Compound	Symmetry	System	Functional	Result
Ta₂NbWRu₂	#65	+3% [001] uniaxial strain	r²SCAN+SOC	density of states within about 0.2 eV of the Fermi level 0.613 states/eV per atom
SnGe₅	#156	under 1.5 GPa pressure	DFT-PBEsol	density of states within about 0.2 eV of the Fermi level 0.051 states/eV per atom
RhGe₂	#225	fixed RhSn₂ cell	SCAN	density of states within about 0.2 eV of the Fermi level 0.483 states/eV per atom; mean Fermi velocity 6.884 10⁵ m/s
TaVGe	#129	-	WC	density of states within about 0.2 eV of the Fermi level 0.599 states/eV per atom
NiCu₃In₂	#164	-	AM05	density of states within about 0.2 eV of the Fermi level 0.309 states/eV per atom
PbSi₂CGe₂	#44	fixed SnSi₂CGe₂ cell	rev-vdW-DF2	density of states within about 0.2 eV of the Fermi level 0.218 states/eV per atom
Mn2CoZn	P4mm	-	WC	density of states within about 0.2 eV of the Fermi level 1.040 states/eV per atom; mean Fermi velocity 1.663 10⁵ m/s; spin polarisation near the Fermi level 13.74 %; largest spin moment on one atom 3.228 μB
NiLuZn	#189	-	DFT-PBEsol	density of states within about 0.2 eV of the Fermi level 0.795 states/eV per atom; shear modulus (Hill average) 24.96 GPa; Young's modulus (Hill average) 69.47 GPa; elastic constant C11 127.7 GPa; elastic constant C12 101.8 GPa; elastic constant C13 95.29 GPa
Ta₂MoCB₂	#6	-	HISS	density of states within about 0.2 eV of the Fermi level 0.190 states/eV per atom
CaPdCu4	F-43m	-	rSCAN	density of states within about 0.2 eV of the Fermi level 0.251 states/eV per atom
Nb4VRu	P4/mmm	-	optPBE-vdW	density of states within about 0.2 eV of the Fermi level 0.942 states/eV per atom
Pt₂NiAl₃	#160	+1% biaxial strain in (112̄0), no Poisson relaxation	hybrid DFT (HSE06)	density of states within about 0.2 eV of the Fermi level 0.358 states/eV per atom; energy relative to the unstrained cell 3.089 meV/atom; mean in-plane stress, positive in tension 2.964 GPa
KO₈	#107	-	r²SCAN+D4	density of states within about 0.2 eV of the Fermi level 0.384 states/eV per atom
ScP₂	#191	-	hybrid DFT (HSE06)	density of states within about 0.2 eV of the Fermi level 0.364 states/eV per atom; mean Fermi velocity 10.01 10⁵ m/s
Y₂ZnAl₃	#156	-	HSEsol+SOC	density of states within about 0.2 eV of the Fermi level 0.372 states/eV per atom
Ag2AsS3	Imm2	-	DFT (r2SCAN)	density of states within about 0.2 eV of the Fermi level 0.473 states/eV per atom
Ir3InAl2	P4/mmm	on the lattice of Ni3InAl2	r²SCAN+rVV10	density of states within about 0.2 eV of the Fermi level 0.218 states/eV per atom
VMo	#129	-	WC	density of states within about 0.2 eV of the Fermi level 0.736 states/eV per atom; mean Fermi velocity 5.636 10⁵ m/s
ordered In₀.₅Ga₀.₅Sb	#21	-	MS2	density of states within about 0.2 eV of the Fermi level 0.384 states/eV per atom; mean Fermi velocity 10.84 10⁵ m/s
TiMo₂Pt₂Al₃	#99	-	hybrid DFT (HSE06)	density of states within about 0.2 eV of the Fermi level 0.322 states/eV per atom
SrZn2AlSi	Imm2	-	DFT (LDA)	density of states within about 0.2 eV of the Fermi level 0.207 states/eV per atom
InGa₂N₂As	#156	(101̄0) in-plane biaxial strain of +3.6%	r²SCAN+SOC	density of states within about 0.2 eV of the Fermi level 0.094 states/eV per atom
Ca₂Ni₃Au	#166	-	DFT-PBEsol	density of states within about 0.2 eV of the Fermi level 0.836 states/eV per atom; shear modulus (Hill average) 47.57 GPa; Young's modulus (Hill average) 124.0 GPa; elastic constant C11 169.1 GPa; elastic constant C12 69.35 GPa; elastic constant C13 72.38 GPa
TmBi₂O₄Br	#123	-	v2-sregTM	density of states within about 0.2 eV of the Fermi level 0.642 states/eV per atom; spin polarisation near the Fermi level -100 %; largest spin moment on one atom 1.913 μB